Calculated properties

- Fe2NbTe3 (P21/m): r2SCAN+rVV10 ρλ along the worst axis 357 ×10⁻¹⁶ Ω m², transport spin polarisation 12 %
- tetragonal Pd$_7$InBi$_2$Te$_2$ (#139): r2SCAN interband contribution to ε$_2$ at 3 eV 8.9, interband contribution to ε$_2$ at 5 eV 4.9
- Sc2Rh12Si7 (P-3): r2SCAN DOS at the Fermi level 0.29 per eV per atom
- monoclinic RaEuF$_5$ (#15): r2SCAN heat of formation -4.06 eV atom⁻¹